Calculated properties

Within harmonic transition-state theory on r2SCAN+rVV10//rev-vdW-DF2, decomposition of Al(Me-amd)Cl2* to AlCl2* + Me-amd* on the Al-terminated (100) face of NiAl (Me-amd: N,N'-dimethylacetamidinate) (remark: the same calculation in rev-vdW-DF2 missed its lab check on barriers) is found to have a log10 k_f(200 °C) in s⁻¹ of 5.0, a log10 k_f(300 °C) in s⁻¹ of 6.6, a log10 k_f(400 °C) in s⁻¹ of 7.7 and a log10 of the reactive uptake coefficient per gas-surface collision at T = 300 °C of 0.0. the bond scission of adsorbed CHCHCHC that gives CCHCHC* and H* on iridium (100) was studied in harmonic transition-state theory on rev-vdW-DF2 (remark: this method missed its lab check on barriers), where its log10 k_f(200 °C) in s⁻¹ equals 8.5, its log10 k_f(300 °C) in s⁻¹ equals 9.4, its log10 k_f(400 °C) in s⁻¹ equals 10.0 and its log10 of the reverse rate constant in s⁻¹ at 300 °C, per site at unit coverages equals 6.3. Within harmonic transition-state theory on rev-vdW-DF2, the reaction Ti(NH2)Cp2* → Ti(NH2)(Cp)* + (Cp)* on N/Ti-terminated TiN(100) (remark: this method missed its lab check on barriers) is found to have a log10 k_f(200 °C) in s⁻¹ of 11.3, a log10 k_f(300 °C) in s⁻¹ of 11.7, a log10 k_f(400 °C) in s⁻¹ of 11.9 and a log10 of the reverse rate constant in s⁻¹ at 300 °C, per site at unit coverages of 10.3. Within harmonic transition-state theory on RPBE//rev-vdW-DF2, the reaction Al(CH3)3Cl* + ZrCpCl2* → Zr(CH3)CpCl2* + Al(CH3)2Cl* on Al-terminated D023-ZrAl3(110) is found to have a base-10 logarithm of the per-site forward rate constant in s⁻¹ at 200 °C and unit coverages of -3.2, a base-10 logarithm of the per-site forward rate constant in s⁻¹ at 300 °C and unit coverages of -0.6, a base-10 logarithm of the per-site forward rate constant in s⁻¹ at 400 °C and unit coverages of 1.2 and a log10 of the reverse rate constant in s⁻¹ at 300 °C, per site at unit coverages of 3.3. the elementary step chd* → cyclo[CH2CHCHCHCHCH]* + H* on Mo(110) with coadsorbed CH2CHCHCH2 at 1.8 per nm² (1.12 nm² cell, chd: 1,3-cyclohexadiene) was studied in harmonic transition-state theory on optB88-vdW//rev-vdW-DF2 (remark: the same calculation in rev-vdW-DF2 missed its lab check on clean surfaces' barriers; the layer has a lower arrangement that the search missed; may be too fast, as any rise to the separated fragments isn't counted), where its log10 k_f(200 °C) in s⁻¹ equals 11.7, its log10 k_f(300 °C) in s⁻¹ equals 11.9 and its log10 k_f(400 °C) in s⁻¹ equals 12.1. Within harmonic transition-state theory on rev-vdW-DF2, the reaction Ni(CH2CHCH2)2* → Ni(CH2CHCH2)* + CH2CHCH2* on Ni-terminated δ-Ni2Si(100) (axes b < a < c) precovered with 4.8 I per nm² (slab area 1.05 × 10⁻¹⁴ cm² per cell) (remark: this method missed its lab check on clean surfaces' barriers; close to its periodic image, so may depend on the cell's size; the layer rearranges into a higher form than its reference, and a lower one may exist; may be too fast, as any rise to the separated fragments isn't counted) is found to have a log10 k_f(200 °C) in s⁻¹ of 8.4, a log10 k_f(300 °C) in s⁻¹ of 9.0 and a log10 k_f(400 °C) in s⁻¹ of 9.4. the surface reaction Rh(CH2CHCH2)3_ads → Rh(CH2CHCH2)2(CH2CHCH)_ads + H_ads on Rh(211) with 2.2 × 10¹⁴ cm⁻² of preadsorbed CH2CHCH2 (slab area 1.78 × 10⁻¹⁴ cm² per cell) was studied in harmonic transition-state theory on RPBE//rev-vdW-DF2 (remark: may be too fast, as any rise to the separated fragments isn't counted; the reactant is unbound in this method, so this means little), where its log10 k_f(200 °C) in s⁻¹ equals 12.1, its log10 k_f(300 °C) in s⁻¹ equals 12.3 and its log10 k_f(400 °C) in s⁻¹ equals 12.4. Within harmonic transition-state theory on optB88-vdW//rev-vdW-DF2, the reaction Al(C2H5)3* → Al(C2H5)2* + C2H5* on Al/Co-terminated CoAl(110) precovered with 17.6 Co per nm² (0.91 nm² cell) (remark: the same calculation in rev-vdW-DF2 missed its lab check on clean surfaces' barriers; an adsorbed state may be short-lived; it may split as it lands; the barrier may be far too high, as the path may not begin at the reactant's lowest pose; the barrier may be far too high, as the top wasn't joined to the reactant; the barrier may be too low, as DFT didn't follow the whole path; no saddle, as the path falls straight to the products; may be too fast, as any rise to the separated fragments isn't counted) is found to have a log10 k_f(200 °C) in s⁻¹ of 2.1, a log10 k_f(300 °C) in s⁻¹ of 3.7 and a log10 k_f(400 °C) in s⁻¹ of 4.8. Within harmonic transition-state theory on rev-vdW-DF2, the reaction Ru(CH2CHCHCH2)(PhEt)* → Ru(cyclo[C(CH2CH2)CHCHCHCHCH])(CH2CHCHCH2)* + H* on Ru(10-15) precovered with 11.8 H per nm² (1.69 nm² cell, PhEt: ethylbenzene) (remark: this method missed its lab check on clean surfaces' barriers; an adsorbate's ring lies on the surface, and has nearly left its metal; may be too fast, as any rise to the separated fragments isn't counted) is found to have a log10 k_f(200 °C) in s⁻¹ of 1.0, a log10 k_f(300 °C) in s⁻¹ of 2.9 and a log10 k_f(400 °C) in s⁻¹ of 4.2. Within harmonic transition-state theory on RPBE//rev-vdW-DF2, the reaction Hf(cyclo[CCHCHCHCH])CpCl* → Hf(cyclo[CCHCHCHCH])Cl* + (Cp)* on Hf/N-terminated HfN(100) is found to have a log10 k_f(200 °C) in s⁻¹ of 1.8, a log10 k_f(300 °C) in s⁻¹ of 3.7, a log10 k_f(400 °C) in s⁻¹ of 5.0 and a log10 of the reverse rate constant in s⁻¹ at 300 °C, per site at unit coverages of 3.4. the elementary step Ru(CH3CH(CH2)CH3)Cl(CO)3* → Ru(CH3C(CH2)CH3)Cl(CO)3* + H* on the mixed Al/Ru termination of RuAl(110) was studied in harmonic transition-state theory on rev-vdW-DF2 (remark: this method missed its lab check on barriers; a ligand is bound by another atom than usual), where its log10 k_f(200 °C) in s⁻¹ equals 1.7, its log10 k_f(300 °C) in s⁻¹ equals 3.6, its log10 k_f(400 °C) in s⁻¹ equals 5.0 and its log10 of the reverse rate constant in s⁻¹ at 300 °C, per site at unit coverages equals -2.2. adsorbed Al(CH3)2Cl splitting into adsorbed Al(CH3)Cl and CH3 on θ-CuAl2(101) (Al/Cu-terminated) was studied in harmonic transition-state theory on RPBE//rev-vdW-DF2, where its log10 k_f(200 °C) in s⁻¹ equals 7.3, its log10 k_f(300 °C) in s⁻¹ equals 8.2, its log10 k_f(400 °C) in s⁻¹ equals 8.8, its log10 of the reverse rate constant in s⁻¹ at 300 °C, per site at unit coverages equals 8.1 and its log10 of the reactive uptake coefficient per gas-surface collision at T = 300 °C equals -5.1. cleavage of adsorbed cyclo[CH(SiI)CHCHCHCH] into adsorbed cyclopentadienyl and adsorbed SiI on the mixed Co/Si-terminated CoSi2(110) surface was studied in harmonic transition-state theory on r2SCAN+rVV10//rev-vdW-DF2 (remark: the same calculation in rev-vdW-DF2 missed its lab check on barriers), where its log10 k_f(200 °C) in s⁻¹ equals 5.6, its log10 k_f(300 °C) in s⁻¹ equals 7.1, its log10 k_f(400 °C) in s⁻¹ equals 8.2 and its log10 of the reverse rate constant in s⁻¹ at 300 °C, per site at unit coverages equals 2.6. the reaction Ta(CH3O)5(NH2)* → Ta(CH3OH)(CH3O)4(NH)* on N-terminated ε-TaN(10-11) was studied in harmonic transition-state theory on r2SCAN+rVV10//rev-vdW-DF2 (remark: the same calculation in rev-vdW-DF2 missed its lab check on barriers; the barrier may be far too high, as the path may not begin at the reactant's lowest pose; only an estimate, as no saddle converged), where its log10 k_f(200 °C) in s⁻¹ equals 5.7, its log10 k_f(300 °C) in s⁻¹ equals 7.3, its log10 k_f(400 °C) in s⁻¹ equals 8.4 and its log10 of the reverse rate coefficient in s⁻¹ at 300 °C equals 7.4. the SiH3N(CH3)2* → SiH2N(CH3)2* + H* step on Si-terminated Mo3Si(110) at a CO precoverage of 3.0 nm⁻² (slab area 1.35 × 10⁻¹⁴ cm² per cell) was studied in harmonic transition-state theory on rev-vdW-DF2 (remark: this method missed its lab check on clean surfaces' barriers; may be too fast, as any rise to the separated fragments isn't counted), where its log10 k_f(200 °C) in s⁻¹ equals 12.4, its log10 k_f(300 °C) in s⁻¹ equals 12.6, its log10 k_f(400 °C) in s⁻¹ equals 12.7 and its log10(reaction probability per collision from the gas) at 300 °C, site blocking by the layer ignored equals 0.0. the reaction MoHCp2* → MoH(Cp)* + (Cp)* on Mo/Si-terminated tetragonal MoSi2(110) was studied in harmonic transition-state theory on RPBE//rev-vdW-DF2, where its log10 k_f(200 °C) in s⁻¹ equals 8.1, its log10 k_f(300 °C) in s⁻¹ equals 8.9, its log10 k_f(400 °C) in s⁻¹ equals 9.6 and its log10 of the reverse rate constant in s⁻¹ at 300 °C, per site at unit coverages equals 5.0. the reaction Al(dmap)Cl2* → Al(dmap)Cl* + Cl* on Al-terminated Ni2Al3(10-11) (dmap: 1-dimethylamino-2-propoxide) was studied in harmonic transition-state theory on optB88-vdW//rev-vdW-DF2 (remark: the same calculation in rev-vdW-DF2 missed its lab check on barriers), where its log10 k_f(200 °C) in s⁻¹ equals 11.8, its log10 k_f(300 °C) in s⁻¹ equals 12.0, its log10 k_f(400 °C) in s⁻¹ equals 12.1, its log10 of the reverse rate constant in s⁻¹ at 300 °C, per site at unit coverages equals 8.1 and its log10 of the reactive uptake coefficient per gas-surface collision at T = 300 °C equals 0.0. Within harmonic transition-state theory on RPBE//rev-vdW-DF2, the reaction cyclo[CH(O)CHCHCHCHCH]* + O* → cyclo[CCHCH(O)CHCHCH]* + OH* on W(110) is found to have a base-10 logarithm of the per-site forward rate constant in s⁻¹ at 200 °C and unit coverages of -2.9, a base-10 logarithm of the per-site forward rate constant in s⁻¹ at 300 °C and unit coverages of -0.1, a base-10 logarithm of the per-site forward rate constant in s⁻¹ at 400 °C and unit coverages of 1.9 and a log10 of the reverse rate constant in s⁻¹ at 300 °C, per site at unit coverages of 6.8. Within harmonic transition-state theory on r2SCAN+rVV10//rev-vdW-DF2, the surface reaction SiH4(a) → SiH3(a) + H(a) on the Si termination of HfSi(210) (unit cell axes b < c < a) (remark: the same calculation in rev-vdW-DF2 missed its lab check on barriers) is found to have a log10 k_f(200 °C) in s⁻¹ of 11.4, a log10 k_f(300 °C) in s⁻¹ of 11.7, a log10 k_f(400 °C) in s⁻¹ of 12.0, a log10 of the reverse rate constant in s⁻¹ at 300 °C, per site at unit coverages of 10.9 and a log10 of the reactive uptake coefficient per gas-surface collision at T = 300 °C of 0.0. the PtO(CH2CHCH2)* fragmentation step giving PtO* + CH2CHCH2* on an Pt(111) slab was studied in harmonic transition-state theory on rev-vdW-DF2 (remark: this method missed its lab check on barriers; DFT didn't follow the whole path), where its log10 k_f(200 °C) in s⁻¹ equals 8.0, its log10 k_f(300 °C) in s⁻¹ equals 8.9, its log10 k_f(400 °C) in s⁻¹ equals 9.5 and its log10 of the reverse rate constant in s⁻¹ at 300 °C, per site at unit coverages equals 6.8. the reaction SiH2Cl2* → SiH2Cl* + Cl* on Si-terminated MnP-type RhSi(011) (axes b < a < c) precovered with 4.4 PF3 per nm² (slab area 1.58 × 10⁻¹⁴ cm² per cell) was studied in harmonic transition-state theory on r2SCAN+rVV10//rev-vdW-DF2 (remark: the same calculation in rev-vdW-DF2 missed its lab check on clean surfaces' barriers), where its log10 k_f(200 °C) in s⁻¹ equals -3.2, its log10 k_f(300 °C) in s⁻¹ equals -0.7, its log10 k_f(400 °C) in s⁻¹ equals 1.1, its log10 of the reverse rate constant in s⁻¹ at 300 °C, per site at unit coverages equals -4.8 and its log10(reaction probability per collision from the gas) at 300 °C, site blocking by the layer ignored equals -13.8. the reaction Ni(CH2CHCH2)2* → Ni(CH2CHCH2)* + CH2CHCH2* on Ni/Si-terminated NiSi(010) (axes b < a < c) was studied in harmonic transition-state theory on r2SCAN+rVV10//rev-vdW-DF2 (remark: the same calculation in rev-vdW-DF2 missed its lab check on barriers), where its log10 k_f(200 °C) in s⁻¹ equals 8.0, its log10 k_f(300 °C) in s⁻¹ equals 9.1, its log10 k_f(400 °C) in s⁻¹ equals 9.9, its log10 of the reverse rate constant in s⁻¹ at 300 °C, per site at unit coverages equals -1.8 and its log10 of the reactive uptake coefficient per gas-surface collision at T = 300 °C equals 0.0. the Si2Cl6* → 2 SiCl3* step on the Si-terminated TaSi2(10-12) surface at a precoverage of 2.6 N(CH3)2 per nm² (slab area 1.53 × 10⁻¹⁴ cm² per cell) was studied in harmonic transition-state theory on rev-vdW-DF2 (remark: this method missed its lab check on clean surfaces' barriers; a lower path, on which other bonds change too, may exist; only an estimate, as no saddle converged; may be too fast, as any rise to the separated fragments isn't counted), where its log10 k_f(200 °C) in s⁻¹ equals -1.2, its log10 k_f(300 °C) in s⁻¹ equals 1.3, its log10 k_f(400 °C) in s⁻¹ equals 3.0 and its log10(reaction probability per collision from the gas) at 300 °C, site blocking by the layer ignored equals -9.9. the surface reaction RhCl3(ads) → RhCl2(ads) + Cl(ads) on Al/Rh-terminated RhAl(110) initially covered with CH3CH(CH2)CH3 at 3.0 per nm² (slab area 1.01 × 10⁻¹⁴ cm² per cell) was studied in harmonic transition-state theory on RPBE//rev-vdW-DF2 (remark: the layer rearranges into a higher form than its reference, and a lower one may exist; an adsorbed state may be short-lived; it may split as it lands; may be too fast, as any rise to the separated fragments isn't counted), where its log10 k_f(200 °C) in s⁻¹ equals 10.0, its log10 k_f(300 °C) in s⁻¹ equals 10.5 and its log10 k_f(400 °C) in s⁻¹ equals 10.9. Within harmonic transition-state theory on r2SCAN+rVV10//rev-vdW-DF2, surface reaction SiH3CH3* → CH3* + SiH3* over Si-terminated tetragonal WSi2(112) pre-covered by 12.9 O atoms per square nanometre (slab area 1.24 × 10⁻¹⁴ cm² per cell) (remark: the same calculation in rev-vdW-DF2 missed its lab check on clean surfaces' barriers; the surface itself rearranges; the layer rearranges into a higher form than its reference, and a lower one may exist; may include a further rebuilding of the surface) is found to have a log10 k_f(200 °C) in s⁻¹ of -24.3, a log10 k_f(300 °C) in s⁻¹ of -18.0, a log10 k_f(400 °C) in s⁻¹ of -13.6, a log10 of the reverse rate constant in s⁻¹ at 300 °C, per site at unit coverages of -15.9 and a log10(reaction probability per collision from the gas) at 300 °C, site blocking by the layer ignored of -28.6. the reaction MoI3* → MoI2* + I* on Si-terminated Mo5Si3(110) was studied in harmonic transition-state theory on r2SCAN+rVV10//rev-vdW-DF2 (remark: the same calculation in rev-vdW-DF2 missed its lab check on barriers; close to its periodic image, so may depend on the cell's size; the barrier may be too low, as DFT didn't follow the whole path), where its log10 k_f(200 °C) in s⁻¹ equals 9.0, its log10 k_f(300 °C) in s⁻¹ equals 9.6, its log10 k_f(400 °C) in s⁻¹ equals 10.0 and its log10 of the reverse rate constant in s⁻¹ at 300 °C, per site at unit coverages equals 4.8. SiH2Cl* dissociation into SiH2* + Cl* on ScSi(010) (Sc/Si termination, c < a < b setting) was studied in harmonic transition-state theory on rev-vdW-DF2 (remark: this method missed its lab check on barriers), where its log10 k_f(200 °C) in s⁻¹ equals 12.4, its log10 k_f(300 °C) in s⁻¹ equals 12.4, its log10 k_f(400 °C) in s⁻¹ equals 12.4 and its log10 of the reverse rate constant in s⁻¹ at 300 °C, per site at unit coverages equals 2.6. Within harmonic transition-state theory on optB88-vdW//rev-vdW-DF2, the reaction Ni(CH2CHCH2)(Cp)* → Ni(CH2CCH2)(Cp)* + H* on Si-terminated NiSi2(111) precovered with 15.6 Ni per nm² (slab area 1.15 × 10⁻¹⁴ cm² per cell) (remark: the same calculation in rev-vdW-DF2 missed its lab check on clean surfaces' barriers; may be too fast, as any rise to the separated fragments isn't counted) is found to have a log10 k_f(200 °C) in s⁻¹ of 1.6, a log10 k_f(300 °C) in s⁻¹ of 3.6, a log10 k_f(400 °C) in s⁻¹ of 5.0 and a log10 of the reactive uptake coefficient per gas-surface collision at T = 300 °C of 0.0.